sphalerite-type CdTe (biaxially strained by +1.2% in the (001) plane) was studied in GW (G0W0 from LDA), where its calculated smallest direct gap equals 1.063 eV. In experiments on unstrained CdTe (F-43m), the band gap is 1.44 eV (298 K).